{"formula": "bare Cu(111)", "case": "reaction AlH3(NMe3) → AlH2(NMe3)* + H* (AlH3(NMe3) = trihydrido(trimethylamine)aluminium) at a full inhibitor layer of aniline (bound by aniline → C6H6N* + ½ H2; 5.4 per nm²), 1.48 nm² cell, gas at 10 Pa", "xc": "transition-state theory on optB88-vdW//r²SCAN+rVV10", "remark": "not checked against measurements; a lower path may exist; from a constrained structure, not a true saddle; the final products' energy is unknown; with estimated vibrations", "log10 of the net rate per site in s⁻¹ at 150 °C, for this reaction in the absence of competing ones": -40.5, "log10 of the net rate per site in s⁻¹ at 250 °C, for this reaction in the absence of competing ones": -32.8, "log10 of the net rate per site in s⁻¹ at 350 °C, for this reaction in the absence of competing ones": -27.5}